1. CdHgSeTe (space group No. 6), -0.8% uniaxial deformation along [001]: r²SCAN+SOC calculated energy band gap 0.00 eV
2. NaBC (space group No. 194), +3% biaxial strain parallel to (0001): TM calculated energy band gap 1.31 eV
3. HfNbRuN3 (space group No. 149): HSE06 hybrid DFT calculated energy band gap 0.00 eV
4. ScAlN2 (space group P-4m2), -1% biaxial strain in the (001) plane: LC-ωPBE calculated energy band gap 8.54 eV
5. Cs2LiAlCl6 (space group No. 225), at 1 GPa: PBE0-1/3 calculated energy band gap 6.88 eV
6. ordered CdS0.75Te0.25 (space group No. 8), -1.5% uniaxial deformation along [100]: HSE06 hybrid DFT calculated energy band gap 1.34 eV
7. SnS (space group I41md): BLYP calculated energy band gap 0.40 eV; vs lab value: SnS (Pnma): band gap 1.06 eV (single crystal, 300 K, indirect, XPS and IPES)
8. Ca3GaO (space group No. 221): r²SCAN+rVV10 calculated energy band gap 0.00 eV
9. BeZnSe2 (space group No. 8): r2SCAN meta-GGA calculated energy band gap 3.01 eV
10. ordered Mg0.5Zn0.5S (space group No. 156): PBEsol+U calculated energy band gap 2.64 eV
11. K2CdSiTe4 (space group No. 121), +2.4% [110]/[001] shear strain: DD-r²SCANH calculated energy band gap 2.28 eV
12. YSAt (space group No. 11): HSE03 calculated energy band gap 3.22 eV